Q: What does PBEsol give for model 660618 of the silicon (001) surface with an extra 1 Cl, 2 F and 1 H?
A: The energy change from the start is -2.76 eV.